According to r2SCAN meta-GGA, Sn at the Hf position complexed with C at the O position in monoclinic hafnium(IV) oxide (P21/c) (O site type: 3 × Hf at mean 2.08 Å, spin polarization 2 μB at q = 0 and 1 μB at q = -1, metastable minimum used for q = -1) (remark: one charge is never the lowest (negative U); the spin is unsure; such barriers missed their lab check, and real ones can be far lower) has a classical electron capture barrier at charge 0 from the configuration coordinate diagram of 0.35 eV and a ΔEb for e⁻ capture (Marcus), initial charge state 0 of 0.37 eV. At the r2SCAN on r2SCAN+rVV10 geometries level, one Ar atom in a-Zr2Al2O7 (energetically preferred site in one glass model, centered 2.23 Å from the nearest atom of the unperturbed network, closest approach Ar–O at 2.58 Å) (remark: not checked against measurements; a learned potential made the glass; bonds of the glass change) shows an E(host + dissolved gas) − E(host) − E(free gas) of 1.62 eV. According to r2SCAN ΔSCF, S at the As position complexed with Be at the Ga position in CuAu-I ordered In0.5Ga0.5As (P-4m2) (In and Ga in alternate (001) planes (the real alloy is mostly random), charge 0, atom: Be with 1 S at 2.31 Å and 3 As at 2.31 to 2.32 Å, part of the defect) (remark: such values missed their lab check, which had only other elements; one k-point can split like atoms by about 0.3 eV; functionals differ on Be's initial-state shifts) has an initial-state contribution to the Be 1s core-level shift relative to substitutional Be on the Ga site in charge state -1 of 0.62 eV and a final-state contribution to the Be 1s core-level shift relative to Be on the Ga site in charge state -1 of 0.15 eV. According to rev-vdW-DF2, the elementary step RhCl(PF3)2* → RhCl(PF3)* + PF3* on Rh(211) at an B precoverage of 11.2 nm⁻² (supercell area of 1.78 nm²) (remark: the surface itself rearranges) has a Rh–P distance in the transition state, breaking bond of 3.32 Å, an imaginary frequency of the transition state (magnitude, rigid slab) of 31 1/cm, a Q_ads^TS (Bader, net) of -0.58 e and a ZPE correction to the forward barrier of -0.02 eV. According to PBEsol on HSE06 geometries, Si on C's site in 3C-SiC (F-43m) (3C polytype, charge +1, spin 1/2, about Cs symmetry, nucleus: C with 4 Si at 1.88 to 1.89 Å, 3.12 Å from the atom with the most spin) has an isotropic HFCC for ¹³C of 2.62 MHz, a dipolar ¹³C hyperfine coupling constant T (A∥ = a_iso + 2T) of 3.76 MHz and an atomic spin population (Voronoi partitioning) of 0.034 electrons. At the r2SCAN meta-GGA level, an O atom (bonded to 3 In and 1 Zn; to 2 In and 1 Zn without the defect; 2.72 Å from the defect) at interstitial H (charge -1; as H on metal; nearest metals Zn at 1.6 Å, Zn at 1.7 Å, In at 2.9 Å, In at 3.3 Å and Zn at 3.6 Å) in amorphous indium zinc oxide with an atomic In:Zn ratio of 2:1 (remark: not checked against measurements; a learned potential made the glass; usually not the lowest form at this charge; includes a lasting rearrangement of the glass; without the cell's charged background, about 0.2 eV higher per unit of positive charge; with the core hole its sign may differ) shows an O 1s XPS binding energy shift (initial-state approximation) referenced to the mean of all O sites in the defect-free film of 0.53 eV and an initial-state contribution to the O 1s binding energy shift, referenced to the same atom with no defect present of 0.57 eV. At the r2SCAN+rVV10 level, a free-standing (011) film of 8 cation layers cut from polar orthorhombic (Pca21) Hf0.5Zr0.5O2 (polar axis c, Hf and Zr in alternate planes, at -1.5% biaxial strain, bare) (remark: this method missed its lab check; it may have no barrier to the lower form; only metastable) shows a cation layer 7–8 spacing change vs. bulk (layer 1 at the positive polar face) of -16.5 %. At the r2SCAN on PBEsol geometries level, randomly placed interstitial N atoms in Co (P63/mmc) (12.0 per 100 lattice sites, begun with parallel moments) (remark: this functional tends to overestimate metals' moments) shows an electronic density of states at the Fermi energy, N(EF) of 0.79 states/(eV atom). According to dielectric-dependent range-separated hybrid r2SCAN, an adatom of Al on free-standing monolayer GaTe (remark: the same atoms are lower as another defect; such values missed their lab check) has an ε(0/+) − Ev of 1.95 eV, an Ec − ε(0/+) of 0.88 eV and a Fermi-level position of the +1/0 charge-state transition, with the vacuum level as zero of -4.14 eV. According to RPBE//rev-vdW-DF2, the reaction Co(iPr-dad)2(g) + Si2Cl6(g) + H2(g) → CoSi2(s) + 6 C2H4(g) + 4 HCN(g) + 6 HCl(g) (iPr-dad: 1,4-diisopropyl-1,4-diazabutadiene) (remark: this method missed its lab check, putting depositions too far uphill) has a reaction energy (electronic) of 10.49 eV, a reaction free energy at 200 °C with each gas at 1 bar of -0.55 eV, a reaction free energy at 300 °C with each gas at 1 bar of -2.58 eV and a reaction free energy at 400 °C with each gas at 1 bar of -4.59 eV. At the optB88-vdW//rev-vdW-DF2 level, (CH3)3CNH2(ads) → CH3C(CH2)(CH3)NH2(ads) + H(ads) on Ru(0001) with 1.3 nm⁻² of preadsorbed 2,3-dimethylbutadiene (1.59 nm² cell, dmbd: 2,3-dimethylbutadiene) (remark: the same calculation in rev-vdW-DF2 missed its lab check on clean surfaces' barriers; any barrier to entering the layer is left out) shows a transition-state energy relative to the gas-phase reactant of -0.51 eV. According to r2SCAN+rVV10, polar Pca2₁ ZrO2 containing Er on 6.25% of cation sites together with compensating O-site vacancies on 1.56% of O sites (in-plane cell vectors of the polar phase's (001) plane scaled by +2% biaxial strain, own orientation of lowest energy, one special quasi-random Zr30Er2O63 cell) (remark: not checked against measurements) has a relative energy with respect to the ferroelectric Pca2_1 film of -13.9 meV per formula unit. According to optB88-vdW//rev-vdW-DF2, the reaction Ti(HN(CH3)2)(N(CH3)2)2CpN* → Ti(N(CH3)2)2CpN* + HN(CH3)2* on N/Ti-terminated TiN(100) (remark: this method puts whole depositions too far uphill) has a ΔE_rxn (species adsorbed separately) of -1.20 eV. At the B3LYP-D4/C-PCM level, the transition state in the aqueous cleavage of the In-O bond of In(OH)2(H2O)-OSn(OH)3 (a cluster model of an oxide of In, Ga, Zn or Sn, such as IGZO or ITO) by water (3 further explicit waters, in pure water, hydrolysis; at this point: In-O breaks) shows an interatomic distance r(In-O) for the bond to the departing group of 3.076 Å and an unsigned wavenumber of the imaginary mode of 47 1/cm. At the HSE06 (relaxed in HSE06) level, Cl_O in amorphous Ga-Zn oxide (Ga:Zn = 5:1) (avg. over sites) (remark: a learned potential made the glass; not checked against measurements; a lower hop is often missed; one hop doesn't show how mobile it is) shows a lowest Cl hopping barrier, q = +1 of 1.64 eV. At the r2SCAN+rVV10 level, a loss peak (mostly the Si-H stretch of SiH bonded to three Si) in the infrared difference spectrum (after less before, reacting groups only, field normal to the surface, 20 cm-1 line width) of the step Ge2H6(g) → GeH3* + GeH3* (at two bonded surface atoms (bare Ge and bare Ge)) on otherwise hydrogen-terminated Si(110) surface (simulation cell of 1.3 nm²) (remark: not checked against measurements; the product may have lower forms) shows an IR intensity loss per cell (equivalent single line of the same peak height) of 18 km/mol.